{"compound": "fresnoite (Ba₂TiSi₂O₈)", "system": "hydrogen at an interstitial site, in the growth that favours it most", "method": "r²SCAN with HSE06 band edges", "E_form at the VBM (q = +1) [eV]": -2.38, "E_form at the VBM (q = 0) [eV]": 1.96, "E_form at the VBM (q = -1) [eV]": 6.08}
{"compound": "barium orthogermanate(011) surface", "space_group": "P2₁/c", "system": "terminated by 2 O over Ba, from the bulk band edges", "method": "HSE06", "E_vac − E_CBM [eV]": 0.14}
{"compound": "Cu₀.₂₅₄Al₀.₇₄₆", "space_group": "Fm3̄m", "system": "random alloy", "method": "r²SCAN", "enthalpy of formation [eV/atom]": -0.05}
{"compound": "RbAlSiO4", "space_group": "Pna21", "system": "self-trapped hole", "method": "r²SCAN", "self-trapping energy E_ST [eV]": 1.07, "energy level above the valence band maximum [eV]": 3.05, "lattice distortion energy [eV]": 1.98, "activation energy for hopping [eV]": 0.07}
{"compound": "SrMg₂Sb₂", "space_group": "P3̄m1", "system": "antimony-site oxygen, in the growth that favours it most", "method": "r²SCAN+rVV10 with HSE06 band edges", "E_form at the VBM (q = +1) [eV]": 1.83, "E_form at the VBM (q = 0) [eV]": 2.74, "E_form at the VBM (q = -1) [eV]": 4.12}
{"compound": "GeSe2", "space_group": "Fdd2", "system": "F on Se's site, site 16b at 0.06 0.13 0.67", "method": "r²SCAN+rVV10 with HSE06 band edges", "0–0 transition energy for hole capture starting from charge state 0 [eV]": 1.30, "Franck–Condon shift for hole capture at charge 0 [eV]": 0.71, "average phonon energy for hole capture in charge state 0 [meV]": 20, "lower bound on the Huang–Rhys factor S for hole capture in charge state 0": 35.7, "classical hole capture barrier (q = 0) [eV]": 0.12, "photoluminescence peak energy for radiative recombination of a valence-band hole with the defect in charge state 0 [eV]": 0.59}
{"compound": "nickel ultraphosphate(101̄) surface", "space_group": "P2₁/c", "system": "terminated by half a layer of O over half a layer of O, PO, P, PO, half a layer of O, 2 O, half a layer of O, 2 O, O, P, Ni, Ni, P, O, 2 O, 2 O, 2 O, 2 O, PO, P, PO, PO, P, PO, 2 O, 2 O, 2 O and 2 O, from the bulk band edges", "method": "HSE06", "E_vac − E_CBM [eV]": 3.69}
{"compound": "B₀.₉₂₃In₀.₀₇₇P", "space_group": "F4̄3m", "system": "random alloy", "method": "r²SCAN", "mixing energy [meV atom⁻¹]": 135.6, "interaction parameter Ω [eV per shared site]": 3.820, "D_calc [g/cm³]": 3.30, "deviation from Vegard's law, (V − V_Vegard)/V_Vegard [%]": 0.2}
{"compound": "Sr₃B₆O₁₁F₂", "space_group": "P2₁", "system": "strontium-site lanthanum, site 2a at 0.45 0.16 0.95", "method": "r²SCAN with HSE06 band edges", "number of unpaired spins in charge state +1": 0.00, "number of unpaired spins in charge state 0": 1, "number of unpaired spins in charge state -1": 0.00}
{"compound": "Sc2Se3", "space_group": "C2/m", "system": "Mg on Sc's site, site 2d at 0 0.5 0.5", "method": "DD-RSH-CAM", "(-1/0) thermodynamic transition level above the valence band edge [eV]": 0.01, "(-1/0) thermodynamic transition level below the conduction band edge [eV]": 1.63}
{"compound": "AgSiF₅(110) surface", "space_group": "C2/c", "system": "terminated by 2 F over Si, from the bulk band edges", "method": "HSE06", "E_vac − E_CBM [eV]": 3.62}
{"compound": "cuprous oxide", "space_group": "Pn3̄m", "system": "copper-site zinc adjacent to copper-site zinc", "method": "r²SCAN", "remark": "the host may rearrange around Zn_Cu–Zn_Cu(-1)", "binding energy of the complex (positive means attraction) for Zn_Cu[-1] + Zn_Cu[0] ⇌ (Zn_Cu-Zn_Cu)[-1] [eV]": 0.91}
{"compound": "C₄H₆MnO₆(001) surface", "space_group": "P2₁2₁2₁", "system": "terminated by H (out of H₃O₂) over H₂O₂ (out of H₃O₂) and MnO", "method": "r²SCAN+U+rVV10", "depth of empty surface states below the conduction band minimum [eV]": 0.30, "directionally averaged tensile surface stress [N/m]": -0.2}
{"compound": "TiNbSe₄", "space_group": "C2/m", "method": "r²SCAN+rVV10", "layer strain upon isolation from the bulk [%]": 0.0, "interlayer d-spacing of the bulk [angstrom]": 6.18, "minimum interlayer atom–atom distance [angstrom]": 3.59}
{"compound": "B2 TiPt", "space_group": "Pm-3m", "system": "(100) surface, ending in half a plane of Pt over Ti", "method": "r²SCAN", "WF [eV]": 4.72}
{"compound": "α-quartz silica", "space_group": "P3₂21", "system": "oxygen-site sulfur adjacent to oxygen-site carbon", "method": "HSE06", "remark": "C_O–S_O(-1) has rearranged away from the named sites", "(-1/0) thermodynamic transition level above the valence band edge [eV]": 4.87, "(-1/0) thermodynamic transition level below the conduction band edge [eV]": 2.92}